| compound | symmetry | theory | remark | result |
|---|---|---|---|---|
| C12H8N4Nd2O14 | C2/c | hybrid DFT (HSE06) | 4f levels left out | theoretical E_gap 4.54 eV |
| Rb2BrF | P4/nmm | r2SCAN+rVV10 | - | number of 4p electrons per rubidium atom in filled states 6.0; normalized first moment of the occupied Rb 4p projected density of states about the VBM -8.31 eV; number of 4p electrons per bromine atom in filled states 5.8; normalized first moment of the occupied Br 4p projected density of states about the VBM -0.21 eV; number of 2p electrons per fluorine atom in filled states 5.9; normalized first moment of the occupied F 2p projected density of states about the VBM -0.95 eV |
| CaMgSn | P4/nmm | DFT (r2SCAN) | - | absolute value of eQV_zz/h at the magnesium nucleus 1.36 MHz; highest nuclear quadrupole resonance frequency of magnesium 0.408 MHz; principal EFG component V_zz at the Sn site 5.54 ×10²¹ V/m²; Sn quadrupolar asymmetry parameter η_Q 0.00 |
| Ca2In3PaTe6 | C2/m | r2SCAN+rVV10 | - | closest Pa–Te contact distance 3.01 Å; closest Ca–Te contact distance 3.17 Å; closest In–Te contact distance 3.31 Å |
| Rb2Hg3Br8 | C2/m | r2SCAN+rVV10 | - | m_e* 0.57 m0 |
| CaPd4ZnGa2 | R-3m | DFT (r2SCAN) | - | closest Pd–Zn contact distance 2.45 Å; closest Pd–Ga contact distance 2.55 Å; closest Ca–Pd contact distance 3.03 Å |
| Cs2LiZrBr6 | R-3m | r2SCAN+rVV10 | - | ΔE_f -1.83 eV atom⁻¹ |
| RbK2BN2 | I4/mmm | DFT (r2SCAN) | - | valence-band hole effective mass within the ab plane 8.7 m0; hole eff. mass (c direction) 1.5 m0 |
| Li2MnV2S6 | C2/m | DFT (r2SCAN) | - | magnetic moment at the Mn site 3.38 μ_B; magnetic moment at the V site 1.67 μ_B |
| Fe2(SO4)3 | P21/c | r2SCAN+U | - | DOS effective mass m_d* of the conduction band 18 m0; N_c at room temperature 1.9e+21 cm^-3; energy separation to the next conduction band of the same spin 0.00 eV; exchange splitting between the conduction band minima of the two spin channels 0.04 eV; m_h* 14 m0; m_h* (DOS) 10 m0 |
| Rb2CoPd2S4 | Fmmm | r2SCAN+rVV10 | - | mean combined spin moment of each Co atom and the polarization it induces 1 μ_B |
| TiFePd4 | Cmmm | DFT (r2SCAN) | - | D(E_F) 0.56 per eV per atom |